With rev-vdW-DF2//r²SCAN+rVV10, we obtain for a neutral As atom on N's site in 2×2 Ga adatom structure of clean GaN(0001̄) (1.05 nm² surface cell) (remark: r2SCAN+rVV10 missed its lab check) an energy change on moving the solute from the fifth atomic layer to a top-layer site that carries an adatom (negative if favourable) of -2.43 eV, a segregation energy E(threefold top-layer site) − E(atomic layer 5) of -2.28 eV and a relative energy of the impurity in the third vs. the fifth atomic layer (negative if the third is more stable) of -1.61 eV.